When Sr4MgAs8O24I2 (P-3) is calculated with r2SCAN+rVV10, the ΔHf is -1.95 eV per atom.
When LaInGa2O6 (Pnma) is calculated with DFT-r2SCAN, the ΔHf is -2.41 eV per atom.